First-principles data

| compound | space group | system | expt. | functional | remark | theoretical band gap [eV] |
|---|---|---|---|---|---|---|
| LiTiFePt | F-43m | (110) slab, 4.2 Å film | - | LDA | doubtful | 0.00 |
| Heusler TiNi2Sn | - | - | band gap 0 eV (Heusler, a metal, no gap) | HSE06 | - | 0.00 |
| CoPS | P21/c | (010) slab, 5.3 Å film | bulk CoPS (pyrite-type derivative, tetragonal): band gap 0.4 eV (298 K) | PBEsol | doubtful: the gap is so narrow that the bands may be crossed or inverted | 0.12 |
| Zr2InN | - | (11-20)-oriented film, about 10 Å thick (on the ordered crystal's own axes), with Bi for the outermost In | - | HSE06 | - | 0.00 |